Calculated properties

optB88-vdW//rev-vdW-DF2 run on SiH₂F(a) → SiHF(a) + H(a) on the Si-terminated (10-12) face of NbSi₂ (remark: not checked against measurements; the surface itself rearranges) finished: energy change of the surface reaction, each species adsorbed on its own = -0.37 eV
rev-vdW-DF2 run on fragmentation of Rh(211)-bound BH₂OC(CF₃)(CHC(CF₃)(O)) into BH₂ and hexafluoroacetylacetonate (hfac) adsorbates, hfac: hexafluoroacetylacetonate (remark: not checked against measurements) finished: energy change of the surface reaction, each species adsorbed on its own = 0.09 eV
rev-vdW-DF2 run on surface reaction N₂O_ads → NO_ads + N_ads on single-crystal Ir(111) (remark: not checked against measurements) finished: energy change of the surface reaction, each species adsorbed on its own = -1.36 eV
optB88-vdW//rev-vdW-DF2 run on step in which adsorbed H₂O and adsorbed Cl react to give adsorbed HCl and adsorbed OH on Al/Ni-terminated NiAl(110) (remark: not checked against measurements) finished: energy change of the surface reaction, each species adsorbed on its own = 0.56 eV
optB88-vdW//rev-vdW-DF2 run on surface reaction CH₃C(CH)NC(CH₃)(O)NC(CH₂)CH₂_ads → CH₃C(CH)NC(CH₃)NC(CH₂)CH₂_ads + O_ads on single-crystal Cu(111) (remark: not checked against measurements) finished: energy change of the surface reaction, each species adsorbed on its own = -0.70 eV
optB88-vdW//rev-vdW-DF2 run on reaction Mo(N(CH3)2)4* + H* → Mo(N(CH3)2)3* + HN(CH3)2* on Mo/N-terminated β-Mo2N(001) (remark: this method puts whole depositions too far uphill) finished: energy change of the surface reaction, each species adsorbed on its own = -1.51 eV
optB88-vdW//r2SCAN+rVV10 run on clean (0001) surface of cobalt, reaction MoCl5 → MoCl4* + Cl* at a full inhibitor layer of 3-hexyne (bound by hexyne → C6H9* + ½ H2; 3.4 per nm²), less one molecule per cell,, 1.47 nm² cell (remark: not checked against measurements; its electronic state is in doubt) finished: reaction energy from the separated reactants to the adsorbed products = -2.41 eV
r2SCAN+rVV10//rev-vdW-DF2 run on reaction Ru(C2H5)Cp(CO)2* → Ru(C2H5)Cp(CO)* + CO* on Ru(10-15) (remark: this method puts whole depositions too far uphill) finished: energy change of the surface reaction, each species adsorbed on its own = -1.88 eV
r2SCAN+rVV10 run on organosilicate glass (SiCOH) with CH3/Si = 1 (Si₂₂C₂₂O₃₃H₆₆ model), reaction Si-O + HF → Si-F + H-O of one molecule with one Si-O bond, at one 1.64 Å bond picked for a low transition state, with the attacked Si bonded to 2 O and 2 C, and the leaving O to 2 Si at an angle of 137° to the bond (remark: this method missed its lab check on reaction energies; the glass is a bond-switching model) finished: ΔE_rxn (vs. free molecule + empty glass, negative = favourable) = -0.30 eV
r2SCAN+rVV10 run on amorphous SiO₂ surface bearing 1.4 free OH groups per square nanometer, etch step (*O)3Si(OH) + H2O(g) → (*O)2Si(OH)2 + *OH (H2O breaking the Si-O back bond), at the Si that starts bonded to O at 1.62, O at 1.64, O at 1.64 and O at 1.66 Å, whose 1.66 Å bond breaks, 1.45 nm² cell (remark: not checked against measurements; one patch of a glass that a learned potential made; one site of one small amorphous model; other bonds change too; the surface is metastable, as it has a lower form) finished: energy of reaction (infinitely separated reactants to product) = -2.00 eV
r2SCAN+rVV10 run on amorphous Al₂O₃ with 7.2 OH/nm², reaction OH* + benzotriazole → C6H4N3* + H2O, 1.11 nm² cell (remark: not checked against measurements; one patch of a glass that a learned potential made; other bonds change too; the slab has a lower form) finished: reaction energy from the separated reactants to the adsorbed products = -1.11 eV, overall energy change of reaction from isolated reactants to isolated products = -0.28 eV, desorption energy of the gaseous by-product = 0.83 eV
optB88-vdW//rev-vdW-DF2 run on the reaction BN(C(CH3)(NCH3))(CH3)* → Me-amd* + B* on Ni(111), Me-amd: N,N'-dimethylacetamidinate (remark: not checked against measurements) finished: energy change of the surface reaction, each species adsorbed on its own = 1.31 eV
r2SCAN+rVV10//rev-vdW-DF2 run on the reaction RuO(OH)* → RuO2* + H* on Ru/Si-terminated CsCl-type RuSi(110) (remark: this method puts whole depositions too far uphill; the surface itself rearranges) finished: energy change of the surface reaction, each species adsorbed on its own = -0.05 eV
rev-vdW-DF2 run on CH₂OH(ads) → CH₂(ads) + OH(ads) on mixed-terminated (Si/Ti) Ti₅Si₃(0001) (remark: not checked against measurements; the program warned about an electronic state) finished: energy change of the surface reaction, each species adsorbed on its own = -2.11 eV
RPBE//r2SCAN+rVV10 run on hydroxylated m-HfO₂(-111) with 2.3 terminal and 2.3 bridging OH groups per nm², reaction O-Hf(C5H5)(NMe2)2* + OH → O-Hf(C5H5)(NMe2)(OH)* + NMe2 (ligand's substitution by a radical; following O-H* + HfCp(NMe2)3 → O-Hf(C5H5)(NMe2)2* + HNMe2; the grafted Hf is bonded to two O of the surface), 1.31 nm² cell (remark: not checked against measurements) finished: reaction energy after desorption of the gaseous product, relative to the separated reactants = -2.93 eV
rev-vdW-DF2//r2SCAN+rVV10 run on Si(001)-(2×1), bare except at the reaction site, reaction PHC(CH3)3* → PH* + H* + CH2C(CH3)2(g) (β-hydride elimination; the group's β H atom goes to a surface Si atom that is three or more bonds from its site) at the two atoms of one dimer (Si-PHC(CH3)3 and Si-H), 2.36 nm² cell (remark: not checked against measurements; the surface rearranged as it relaxed) finished: net reaction energy to the desorbed, separated products = 0.72 eV, surface reaction energy excluding product desorption = 0.35 eV, desorption energy of the gaseous product = 0.37 eV